[r2SCAN] magnesium cobalt indium boride (Mg3Co8InB8) (P-1): bulk modulus B_0 = 134 GPa
[r2SCAN] intermetallic Mn3Fe3Ga2 (Pmmm): bulk modulus B_0 = 121 GPa
[r2SCAN] cesium rhodium oxide (CsRh3O6) (P41): bulk modulus B_0 = 104 GPa
[PBEsol] thallium osmium oxide (Tl2OsO5) (P63/m): bulk modulus B_0 = 27 GPa